Rb3NaSrCl6 (R-3c, rhombohedral) by hybrid DFT (HSE06) -> theoretical band gap 6.47 eV
BaCd4Al12Te3Se6S12 (Fmm2, orthorhombic) by DFT (r2SCAN) -> shear modulus μ 18 GPa, elastic modulus (E) 45 GPa
Ba13Ta16O48(10-11) surface (P-6m2, hexagonal) by DFT (r2SCAN) -> surface formation energy 0.96 J/m2
SrLaPrCo2ThO8(103) surface (P4mm, tetragonal) by DFT (r2SCAN) -> surface formation energy 0.94 J/m2
FeNiAl2 (P4/mmm) by DFT (r2SCAN) -> maximum local moment m_max 1.75 μ_B, saturation magnetic polarisation J_s 0.00 T, modulus of the electron spin polarization P(E_F) 0.00 %, magnetic energy difference ΔE = E_other − E_FM (lowest-energy other order) -140 meV per magnetic atom
LuSb3Se6 (P21/c) by r²SCAN+rVV10 -> magnetic moment 0.00 μ_B/atom
La2NiHfO6 (P21/c, monoclinic) by DFT (r2SCAN) -> atomic volume 13.0 Å^3/atom
GdAg4Ir3(SO4)8 (C2/m, monoclinic) by hybrid DFT (HSE06) -> theoretical band gap 3.50 eV